With r²SCAN+rVV10 with HSE06 band edges, we obtain for a nickel dopant on an indium site in cubic In3AlAs4 (P-43m, #215) (an ordered alloy) (remark: such peaks were too low in GaN; this method missed its lab check on levels) a peak emission energy Eem for electron capture at charge 0 (if radiative) of 0.38 eV.

Calculations on a Zn atom (bonded to 4 O; 3.81 Å from the defect) at an O vacancy (charge 0; the missing O was bonded to 1 In, 2 Ga and 1 Zn; nearest metals In at 1.7 Å, Ga at 2.0 Å, Zn at 2.1 Å, Ga at 2.2 Å and In at 3.7 Å) in amorphous InGaZnO_x (In/Ga/Zn molar ratio 3/1/2) with r²SCAN (remark: such values missed their lab check; a learned potential made the glass; it may ionize in a larger cell) yield a ⁶⁷Zn NMR quadrupolar coupling parameter C_Q of 11.0 MHz and a η (EFG) of 0.13.

Calculations on the gas-phase dissociative ionization e⁻ + SeEt2 → SeEt + C2H5⁺ + 2 e⁻ with r²SCAN-D4//ωB97X-D3(BJ) (remark: not checked against measurements) yield a thermochemical reaction threshold ΔE(0 K) of 10.67 eV.

With transition-state theory on r²SCAN+rVV10, we obtain for the reaction HfCp(NMe2)3 → C11H22HfN3* + H* (by C-H scission; HfCp(NMe2)3 = (cyclopentadienyl)tris(dimethylamido)hafnium) at a full inhibitor layer of acetic acid (bound by AcOH → C2H3O2* + ½ H2; 6.7 per nm²) on bare Cu(111) (1.48 nm² cell, gas at 10 Pa) (remark: not checked against measurements; the inhibitors move aside, over an unknown barrier; with estimated vibrations) an Arrhenius activation energy Ea with the adsorbed state as initial state, T = 250 °C of 2.11 eV, a log10 of the pre-exponential factor for the reaction from the adsorbed state in s⁻¹ at 250 °C of 12.7, a log10 of the surface reaction rate constant relative to the adsorbed state, k in s⁻¹, T = 250 °C of -7.6 and a log10 of the probability of reaction per gas-surface collision at 250 °C of -22.4.

With optB88-vdW//r²SCAN+rVV10, we obtain for H2O adsorbed on a full inhibitor layer of bis(dimethylamino)dimethylsilane (bound by SiMe2(NMe2)2 + H* → SiC4H12N* + C2H7N; 2.0 per nm²) on a-TiO2 (4.1 OH/nm²) (1.46 nm² cell) (remark: r2SCAN+rVV10 missed its lab check on layers' densities and losses; one patch of a glass that a learned potential made) an E_ads of the molecule (negative = bound) of -0.67 eV.

With r²SCAN, we obtain for a chlorine dopant on an oxygen site next to interstitial hydrogen in monoclinic ZrO2 (charge +2, at a 3-fold site of O, C1 symmetry) a hydrogen–oxygen bond distance in the defect center of 0.974 Å, a H...O separation between the hydrogen of the defect and the closest acceptor it points towards of 1.96 Å and a total magnetic moment (spin contribution) of 0 μB.

With r²SCAN ΔSCF on r²SCAN+rVV10 geometries, we obtain for a surface Mo atom (bonded to 10 Mo, and to S of the adsorbate; level with the adsorbate-free surface's top heavy atom; one of 3 alike) beside reacted HexSH (split into C6H13S (on Mo) and H (on Mo)) on bare Mo(110) (coverage 0.89 per nm²) (remark: its lab check passed, but had no case like this; other products may be lower) a Mo 3d5/2 binding energy (referenced to the Fermi level, calibrated to one measured line) of 227.72 eV, a ΔBE(Mo 3d5/2) vs. the substrate peak of -0.17 eV, an initial-state component of the Mo 3d5/2 binding energy shift with respect to the substrate line of -0.07 eV and a Mo 3d5/2 XPS shift due to final-state effects, measured from the substrate's own peak of -0.10 eV.

Calculations on an O atom (bonded to 3 In and 1 Ga; 3.22 Å from the defect) at interstitial H (charge -1; as a hydroxyl; nearest metals In at 2.3 Å, Zn at 2.4 Å, In at 2.5 Å, Zn at 2.5 Å and In at 2.7 Å) in amorphous InGaZnO_x (In/Ga/Zn molar ratio 4/1/1) with r²SCAN (remark: not checked against measurements; a learned potential made the glass; it may ionize in a larger cell; metals trap two of the electrons, and in HSE06 such forms are almost never as stable as charge +1; without the cell's charged background, about 0.2 eV higher per unit of positive charge; with the core hole its sign may differ) yield an O 1s binding energy shift in the initial-state approximation, relative to the O mean in the pristine film of -0.06 eV and an O 1s binding energy shift in the initial-state approximation, relative to the same atom without the defect of -0.12 eV.

With PW6B95-D3(BJ)//ωB97X-D3(BJ), we obtain for WF6 + (CH3)3CNH2 → W((CH3)3CNH)F5 + HF (protonolysis, gas phase) (remark: the same calculation in ωB97M-V missed its lab check on activation energies) a Δ‡H at 298 K (singlet PES, referenced to separated reactants) of 86.0 kJ/mol.

Calculations on ZrO2 in the polar orthorhombic Pca2_1 structure with Ce replacing 6.25% of the cations, the dopants filling adjacent (001) cation planes of the polar phase in turn (stress-free, Zr30Ce2O64 cell, uniform polarization reversal with oxygen crossing the cation planes, through Pbcm) with r²SCAN (remark: the same calculation in r2SCAN+rVV10 missed its lab check; real films switch at far lower fields) yield an intrinsic coercive field from max. dE/dP along the path, forward switching of 13.9 MV/cm and an Ec,int from the path's maximum slope, backward direction of 13.9 MV/cm.

Calculations on a Ga atom (bonded to 4 O; 3.79 Å from the defect) at an O vacancy (charge +2; the missing O was bonded to 3 Ga; nearest metals Ga at 2.0 Å, Ga at 2.1 Å, Ga at 2.2 Å, Ga at 2.9 Å and Ga at 3.5 Å) in amorphous In-Ga-Zn oxide (In:Ga:Zn = 1:4:1) with HSE06 on r²SCAN geometries (remark: such values missed their lab check; a learned potential made the glass; includes a lasting rearrangement of the glass; the sign means little, as η is near 1) yield a C_Q (e²qQ/h) of ⁷¹Ga of 14.7 MHz.

With PBEsol ΔSCF on r²SCAN+rVV10 geometries, we obtain for a Cl atom (bonded to Si, and to W of the surface) of intact adsorbed SiMe3Cl on uncovered (110) face of tungsten (coverage 0.88 per nm²) (remark: its lab check passed, but had no case like this; at best metastable, as a reacted form is lower) a Cl 2p3/2 binding energy (referenced to the Fermi level, calibrated to one measured line) of 199.90 eV.

Calculations on the reaction Ru(C2H5)Cp(CO)2(g) + 7 (CH3)2NNH2(g) → Ru(s) + 7 CH3NCH2(g) + 7 HCN(g) + 2 CO(g) + 12 H2(g) with ωB97M-V with measured sublimation enthalpies (remark: this method missed its lab check) yield a 298 K reaction enthalpy of 10.35 eV.

With DD-PBE0, we obtain for N occupying the oxygen site in a-InGaZnO4 cooled from the melt at 270 K/ps (at an O site originally bonded to Zn at 1.87 Å, Zn at 1.98 Å, In at 2.08 Å, In at 2.22 Å, Fermi level at the conduction band minimum, against ½N2 and ½O2) (remark: a learned potential made the glass; not checked against measurements, and a related check on crystals missed; one site in one model) a formation energy in charge state -1 of 3.57 eV.

With LC-ωPBE-D3(BJ)/SMD//B3LYP-D4, we obtain for the aqueous cleavage of the Si-N bond of Si(NH2)3-NHSiF3 (a cluster model of silicon nitride) by water (3 further explicit waters, in pure water, associative path) (remark: this method missed its lab check; probably overstates the barrier, as another protonated group would leave first; ωB97M-V's Si-N barriers are far below those from measured etch rates) a Gibbs energy of activation at 25 °C taken as the largest increase from the reactants or any preceding minimum on or off the reaction path of 99.9 kJ/mol and a log10 of the pseudo-first-order Eyring rate constant per bond in s⁻¹ at 25 °C in pure water of -4.7.

With transition-state theory on r²SCAN+rVV10 (no better than guessing on published processes), we obtain for the initial uptake of W(CO)6 with no inhibitor on bare (100) face of TiN vs. amorphous Al2O3 with 7.2 OH per nm² (precursor at 10 Pa) (remark: this method missed its lab check on sticking probabilities; first steps on ideal surfaces, not a film's selectivity; one patch of a glass that a learned potential made; the limits are for a further step that takes 1 s or no time; the slab has a lower form; this approach missed its lab check on selectivity) a lower limit of log10 of the uptake rate on TiN(100) over that on Al2O3 at 250 °C of 8.3, a lower limit of log10 of the uptake rate on TiN(100) over that on Al2O3 at 350 °C of 4.7, an upper limit of lg(R_TiN(100)/R_Al2O3) at T = 250 °C of 10.5 and an upper limit of lg(R_TiN(100)/R_Al2O3) at T = 350 °C of 9.5.